First-principles data

Calculations on CrO(OH) (space group Pmn21) with r2SCAN+U, for one domain at 0 K yield a size of the longitudinal piezoelectric coefficient d along c of 1.1 pC/N.
Calculations on Q-phase NaNbO<sub>3</sub> with r2SCAN, for one domain at 0 K yield a size of the longitudinal piezoelectric coefficient d along c of 20.2 pC/N.
With r2SCAN, for one domain at 0 K, we obtain for MgZnNBr (space group Pna21) a size of the longitudinal piezoelectric coefficient d along c of 9.6 pC/N.
With r2SCAN, for one domain at 0 K, we obtain for rhombohedral NaSnCl<sub>3</sub> (sodium tin chloride) (space group R3c) a size of the longitudinal piezoelectric coefficient d along c of 38.4 pC/N.